DFT results

formula	symmetry	system	theory	remark	isotropic hf interaction constant a of ⁶⁹Ga [MHz]	anisotropic part (A∥ − a$_{iso}$)/2 of the ⁶⁹Ga hyperfine interaction [MHz]
wurtzite GaN	-	Mg$_{\mathrm{Ga}}$–Fe$_{\mathrm{Ga}}$, charge -1, spin 5/2, about Cs symmetry, nucleus: Ga with 4 N at 1.94 to 1.95 Å, 3.18 Å from the atom with the most spin	r2SCAN on HSE06 geometries	the isotropic part lacks core polarization; in a test radical the isotropic part was over 25% off the all-electron value	7.85	0.95
cubic GaAs	-	Cr$_{\mathrm{Ga}}$, charge 0, spin 3/2, about C3v symmetry, nucleus: Ga with 4 As at 2.44 to 2.45 Å, 4.1 Å from the atom with the most spin, mean of 3 alike	r2SCAN on HSE06 geometries	the isotropic part lacks core polarization; in a test radical the isotropic part was over 25% off the all-electron value	48.9	1.78
beta-Ga$_{2}$O$_{3}$	#12	Pd$_{\mathrm{Ga}}$, charge -1, spin 1, on the Ga site with 6 O at a mean 2.00 Å, about Cs symmetry, nucleus: Ga with 4 O at 1.79 to 1.87 Å, 3.4 Å from the atom with the most spin, mean of 2 alike	DD-PBE0 on HSE06 geometries	the isotropic part lacks core polarization	9.04	0.99
periclase (MgO)	-	Na$_{\mathrm{Mg}}$–Ga$_{\mathrm{Mg}}$, charge -1, spin 1/2, about C2v symmetry, nucleus: Ga with 6 O at 2.08 to 2.29 Å, part of the defect and with the most spin	HSE06	this charge is never the stable one; the isotropic part lacks core polarization	8075	5.55
zinc-blende GaP	F-43m	Cd on Ga's site next to Cd on Ga's site, charge -1, spin 1/2, about C2v symmetry, nucleus: Ga with 4 P at 2.30 to 2.37 Å, 2.3 Å from the atom with the most spin, mean of 2 alike	r2SCAN on HSE06 geometries	the isotropic part lacks core polarization; in a test radical the isotropic part was over 25% off the all-electron value	-35.0	-1.36
wurtzite AlN	P63mc	Ga on Al's site next to O on N's site, charge 0, spin 1/2, about Cs symmetry, nucleus: Ga with 3 N at 1.96 to 1.97 Å, part of the defect and with the most spin	r2SCAN on HSE06 geometries	this charge is never the stable one; the isotropic part lacks core polarization; in a test radical the isotropic part was over 25% off the all-electron value	2925	85.2
4H-SiC	P63mc	Be on Si's site next to Ga on Si's site, 4H polytype, charge 0, spin 1/2, on the hexagonal site of Si and the hexagonal site of Si, about C1 symmetry, nucleus: Ga with 4 C at 1.97 to 2.09 Å, part of the defect, 3.57 Å from the atom with the most spin	PBEsol on HSE06 geometries	not fully relaxed; probably depends on the cell's size; the isotropic part lacks core polarization	-19.8	4.54